MoO2Cl2 adsorbed on a full inhibitor layer of butanethiol (bound by BuSH → C4H9S* + ½ H2; 5.6 per nm²) on clean copper (110) surface (A = 1.08 nm² per cell) was studied in optB88-vdW//r2SCAN+rVV10 (remark: not checked against measurements), where its non-dissociative adsorption energy (negative if bound) equals -0.50 eV.